{"compound": "clean TiN (100) facet", "system": "reaction Ru(EtCp)2 → C14H17Ru* + H* (by C-H scission, on the surface's metal atoms; Ru(EtCp)2 = bis(ethylcyclopentadienyl)ruthenium) at a full inhibitor layer of trimethoxy(propyl)silane (bound by Si(nPr)(OMe)3 → SiC5H13O2* + CH3O*; 1.7 per nm²), 1.78 nm² cell", "method": "optB88-vdW//r²SCAN+rVV10", "remark": "not checked against measurements; from a constrained structure, not a true saddle; its electronic state is in doubt; other bonds change too", "reaction barrier from the adsorbed state [eV]": 2.32}
{"compound": "carbon-bridged OSG (SiCOH) with bridging CH2:O = 1:3 (model Si32C16O48H32)", "system": "reaction Si-C + H2O → Si-OH + H-C of one molecule with one Si-C bond, at the bond with the lowest transition state found", "method": "PBE0-D3(BJ) on r²SCAN+rVV10 geometries", "remark": "barely checked against measurements; the glass is a bond-switching model; probably about 0.2 eV too low, to judge by coupled cluster on molecules", "reaction barrier measured from the molecule's most stable state beside the bond [eV]": 2.10}